When the initial uptake of HfCl4 after the inhibitor diethyl disulfide (100 Pa; a full layer wherever it stays) on bare W(110) surface versus an amorphous Si$_3$N$_4$ surface with 4.3 NH$_2$ per nm² and 4.3 NH per nm² (under 10 Pa of precursor) is calculated with transition-state theory on r2SCAN+rVV10 (no better than guessing on published processes) (remark: this method missed its lab check on sticking probabilities; first steps on ideal surfaces, not a film's selectivity; one patch of a glass that a learned potential made; the limits are for a further step that takes 1 s or no time; the slab has a lower form; this approach missed its lab check on selectivity; uptake on Si3N4 may be too high; uptake on W(110) is rough), the lower limit of log10 of the uptake rate on W(110) over that on Si3N4 (150 °C) is -11.5, the lower limit of log10 of the uptake rate on W(110) over that on Si3N4 (250 °C) is -12.8, the lower limit of log10 of the uptake rate on W(110) over that on Si3N4 (350 °C) is -13.6, the upper limit of log10 of the uptake rate on W(110) over that on Si3N4 (150 °C) is -4.6, the upper limit of log10 of the uptake rate on W(110) over that on Si3N4 (250 °C) is -4.6 and the upper limit of log10 of the uptake rate on W(110) over that on Si3N4 (350 °C) is -4.5.